DFT results

CaFBr (P4/nmm), keeping the CaFCl lattice
functional: DFT-PBEsol
remark: without LO-TO splitting
highest zone-center phonon: 352 cm⁻¹

Ti₄Hf₂CN (P-3m1), keeping the Ti₄V₂CN lattice
functional: DFT (r2SCAN)
mean distance to the nearest neighbour: 2.257 Å
mean distance from the Hf site to its 12 nearest neighbours: 2.912 Å

GeSi9 (R3m), +1.5% biaxial strain in the (0001) plane
functional: GFN1-xTB (tight binding)
calculated band gap: 0.45 eV

TiNb₂Mo₃N₆ (P3m1), under +2.25% shear between [11-20] and [1-100]
functional: DFT (r2SCAN)
density of states within about 0.4 eV of the Fermi level: 0.424 states/eV per atom
energy relative to the unstrained cell: 2.135 meV/atom
shear stress: 3.285 GPa

NbWAl₆ (Cmmm)
functional: DFT-PBEsol
volume: 15.2 Å³ per atom

C₇Sn (P3m1)
functional: DFT-PBEsol
lowest optical phonon at the zone centre (negative if imaginary): 47.60 cm⁻¹

Hf₂TiSe₆, freestanding sheet, uniaxially strained by +2% along a shortest lattice vector, transverse dimensions unchanged
functional: DFT-PBEsol
electron affinity: 5.33 eV

CoGe (cobalt monogermanide) (Pnma)
functional: DFT-PBE
remark: doubtful: it includes the strain energy of another functional's geometry
formation energy: -0.13 eV per atom

Ge₂SbGaTe₅ (P3m1), (0001) plane strained biaxially by +1.5%
functional: rev-vdW-DF2
volume: 28.7 Å³ per atom

AuBe5-type ZrNi5 (F-43m), -2.4% biaxial strain in the (111) plane
functional: DFT-PBE
density of states within about 0.2 eV of the Fermi level: 1.135 states/eV per atom
spin polarisation near the Fermi level: -18.43 %
largest spin moment on one atom: 0.223 μB
energy relative to the unstrained cell: 16.46 meV/atom
mean in-plane stress, positive in tension: -8.898 GPa

RbLaS₂ (R-3m), [0001] axis strained uniaxially by -0.8%
functional: DFT-PBEsol
remark: without LO-TO splitting
highest zone-center phonon: 239 cm⁻¹

ordered Mg₀.₅Zn₀.₅O (P4/mmm), [100] axis strained uniaxially by -1.5%
functional: PET-OMat-S (machine-learned potential)
volume: 9.9 Å³ per atom

Cr₂HfAlN₄ (P2/m)
functional: revPBE
remark: doubtful: it includes the strain energy of another functional's geometry
formation energy: -0.96 eV per atom

HfN (P63mc), at 5 GPa
functional: DFT-PBEsol
density of states within about 0.2 eV of the Fermi level: 0.673 states/eV per atom
enthalpy relative to the P63/mmc structure: 599.5 meV/atom

YPd₂Si₂ (I4/mmm)
functional: DFT-PBE
remark: without LO-TO splitting
highest zone-center phonon: 438 cm⁻¹

In₂GaAs₂Sb (P3m1)
functional: DFT (r2SCAN)
density of states within about 0.2 eV of the Fermi level: 0.042 states/eV per atom

hcp cadmium
functional: PBE+D3(BJ)
remark: doubtful
mean Fermi velocity: 14.10 10⁵ m/s

ordered In₀.₂₅Ga₀.₆₂₅Al₀.₁₂₅N (P3m1), +1.6% biaxial (0001) strain at constant perpendicular cell length
functional: GFN1-xTB (tight binding)
energy relative to the unstrained cell: 4.593 meV/atom
mean in-plane stress, positive in tension: 3.187 GPa

Nb₂V₂Ni₂C (I-4m2)
functional: DFT-PBE
volume: 13.0 Å³ per atom

Li₃Cu₃NAs (Pmmm)
functional: PET-OMAD-S (machine-learned potential)
shear modulus (Hill average): 15.18 GPa
Young's modulus (Hill average): 40.84 GPa

ScCu₂GaO₄ (P-3m1), under 6 GPa pressure
functional: DFT (r2SCAN)
remark: doubtful
hole mass (harmonic mean over directions): 1.001 m_e

WTeMoO₉ (P2/m)
functional: PET-OMat-S (machine-learned potential)
lowest optical phonon at the zone centre (negative if imaginary): -335.4 cm⁻¹

rock salt cesium fluoride (Fm-3m)
functional: DFT-PBEsol
bulk modulus: 26 GPa
expt.: bulk modulus 23.5 GPa (NaCl structure, 298 K, adiabatic)

W₂MoReSe₈ (P3m1), under 6 GPa pressure
functional: PBE+D3(BJ)
lattice constant a: 3.205 Å
lattice constant c: 24.34 Å
density: 9.831 g/cm³
mean distance to the nearest neighbour: 2.509 Å
shortest distance from Se to its first shell of neighbours: 2.502 Å
longest distance from Se to its first shell of neighbours: 2.513 Å